{"formula": "ZrHfS4", "sg": "P-4m2", "xc": "PW91", "ΔHf [eV/atom]": -1.35}
{"formula": "Sn2CGe", "sg": "R3m", "xc": "GGA-PBE", "ΔHf [eV/atom]": 0.38}
{"formula": "ordered Si0.25Ge0.75", "sg": "No. 63", "xc": "PET-OMat-S (machine-learned potential)", "ΔHf [eV/atom]": 0.01}
{"formula": "SrHfS3 (strontium hafnium sulfide)", "sg": "No. 99", "xc": "PET-OMAD-S+D3(BJ) (machine-learned potential)", "ΔHf [eV/atom]": -1.87}